Computed values

| crystal | symmetry | case | functional | remark | result | expt. |
|---|---|---|---|---|---|---|
| BeLa2GeO6 | Fm-3m | - | HSE06 | - | calculated bandgap 5.00 eV | - |
| TiHfO4 | P-1 | H at an interstitial site (H(i)) | the study of a defect (r2SCAN, against HSE06's band edges) | - | defect formation energy E_f (E_F at midgap, most favorable chemical potentials) 0.22 eV | - |
| Ir2Ti4C3 | P-3m1 | - | r2SCAN | - | magnetization M 0.00 μB/atom | - |
| Zr7Sr16TeO32 | P1 | - | r2SCAN0 | - | calculated bandgap 4.12 eV | - |
| FeSi15H14 | P1 | Mn on Fe's site | r2SCAN+rVV10, against HSE06's band edges | relaxed again to a c axis 6% shorter than its try's | acceptor level position above E_v 0.55 eV; depth of the deepest CTL from the closest band edge 0.55 eV; peak position of the acceptor luminescence band 0.66 eV; classical barrier for nonradiative carrier capture 0.19 eV | - |
| Al3Pm8N6 | P2/m | neutral Al vacancy (VAl), Al-rich | r2SCAN | - | energy of formation 0.18 eV | - |
| AlInSb2 | P-4m2 | Sn-for-Sb substitution (SnSb) | the study of a defect (r2SCAN+rVV10, against HSE06's band edges, with one trapped carrier's self-interaction removed) | - | defect formation energy E_f (E_F at midgap, most favorable chemical potentials) 0.34 eV | - |
| InSiS3 | R-3 | - | r2SCAN+rVV10 | - | mass density 3.66 g/cc; formation energy ΔE_cp relative to the most competing phases -4 meV atom⁻¹; cohesive energy 4.06 eV atom⁻¹ | - |
| LaSiC6 | P6/mmm | - | r2SCAN+D4 | - | weighted surface energy of the Wulff shape 0.54 J/m2; area fraction of the dominant facet family in the Wulff shape 84 %; equilibrium crystal shape (ECS) flatness 11.24; crystal elongation from the Wulff construction 1; Wadell sphericity of the Wulff polyhedron 0.42 | - |
| FeMn2NaO6 | Pnma | - | r2SCAN+U | - | maximum magnetic moment on an individual atom 3.94 μ_B; magnetization 0.12 T; lowest energy among non-FM spin configurations, referenced to FM -42 meV per magnetic atom | - |
| TaNaCs2Te4 | I-42m | - | HSE06 | - | calculated smallest direct gap 2.03 eV | - |
| TaZr6ScN8 | Fm-3m | - | PBEsol | - | V/N 11.5 Å³/atom | - |
| NaBC | P63/mmc | - | the study of doping limits (r2SCAN, against HSE06's band edges) | - | p-type doping limit relative to the valence band maximum -0.23 eV; E_CBM − E_pin for n-type doping 0.87 eV | - |
| Ni12Mg11AgO24 | Cm | - | r2SCAN+U | - | mass density 5.41 g/cc | - |
| W3Al2N6 | P63/mcm | - | DD-r2SCANH with spin-orbit coupling | - | DD-r²SCANH direct–fundamental gap difference E_g,dir − E_g 0.63 eV | - |
| In5Rh4Li | Cmmm | - | r2SCAN+rVV10 | - | mass density 10.03 g/cc; formation energy ΔE_cp relative to the most competing phases 39 meV atom⁻¹; cohesive energy 4.30 eV atom⁻¹; electronic density of states at the Fermi level N(E_F) 0.40 per eV per atom | - |
| SnZn6Mg47N36 | Cm | - | r2SCAN | - | V/N 12.5 Å³/atom | - |
| fcc Ca | Fm-3m | (111) surface plane | r2SCAN+rVV10 | - | workfunction 3.12 eV | Ca (Fm-3m): work function 2.87 eV (photoelectric) |
| Nb7Ba2O8F2 | I4/mmm | - | r2SCAN | - | calculated bandgap 0.00 eV | - |
| Re2Si3 | I4/mmm | (110) surface plane | r2SCAN | - | surface energy 1.95 J/m2 | - |
| Sc2MgSe4 | P21/c | ion: Mg, by: vacancy, directions: 1 | a learned potential (on structures that it relaxed and DFT didn't) | - | E_m(V_Mg) along the lowest-barrier path (MLIP) 0.55 eV | - |
| Bi3NaSe5 | C2/m | - | r2SCAN+rVV10 | - | bulk modulus B_0 38 GPa | - |
| Zr2GaAsS2 | P-4m2 | - | r2SCAN | - | V/N 17.8 Å³/atom | - |
| MoVO5 | P4/n | - | r2SCAN+U+rVV10 | - | G-modulus 37 GPa; modulus of elasticity 83 GPa | - |